{"formula": "rhombohedral Mn₂SeTe", "sg": "#166", "case": "+2.4% shear, axes [112̄0] and [11̄00]", "xc": "GGA-PBE", "largest atomic spin magnetic moment [μ_B]": 4.131}